r2SCAN+rVV10 predicts that a surface Hf atom (bonded to 5 O, and to F of the adsorbate; 0.8 Å below the adsorbate-free surface's top heavy atom) beside reacted F2 (split into 2 × F (on Hf)) on clean monoclinic HfO₂(001) surface (adsorbate coverage of 0.95 per nm²) (remark: the surface is metastable, as it has a lower form; other products may be lower) has a shortest bond length Hf-O of 1.95 Å, a longest bond length Hf-O of 2.25 Å and a bond length Hf-F (to the adsorbate) of 1.94 Å.